{"compound": "single Pb atom on free-standing monolayer 1H-WSe2 with a V_WSe3 vacancy complex (one W and three neighbouring Se, cut from the upper face)", "method": "r2SCAN+rVV10", "remark": "not checked against measurements; leaving the opening costs more", "barrier to pass through the sheet from where it lands (from above) [eV]": 1.25, "barrier to pass through the sheet from where it lands (from below) [eV]": 1.26, "barrier to pass through the sheet from its deepest site [eV]": 1.27}
{"compound": "one Cd atom on a free-standing 1H-MoSe2 monolayer with an Se tetravacancy, two adjacent sites vacant in both the top and bottom faces", "method": "RPBE on r2SCAN+rVV10 geometries", "remark": "not checked against measurements", "barrier to pass through the sheet from where it lands [eV]": 0.20}
{"compound": "one Br atom on free-standing graphene with a divacancy", "method": "RPBE-D3(0) on r2SCAN+rVV10 geometries", "remark": "r2SCAN+rVV10 missed the one such barrier measured; bonds of the sheet break open; the atom probably desorbs more easily than it passes; partly strain, at r2SCAN+rVV10's lattice constant", "barrier to pass through the sheet from where it lands [eV]": 2.71}
{"compound": "lone Pb atom on free-standing graphene with a N–O alternately co-doped double vacancy (4 rim atoms substituted)", "method": "RPBE on r2SCAN+rVV10 geometries", "remark": "not checked against measurements", "barrier to pass through the sheet from where it lands [eV]": 2.27}